First-principles data

compound	symmetry	system	functional	remark	total spin magnetic moment of the cell [μ_B]	maximum spin magnetic moment on a single atom [μ_B]
La3MnGaSe7	P63, no. 173	neutral point defect He_i, 24-atom cell	PBEsol	not the ground state	10	4.256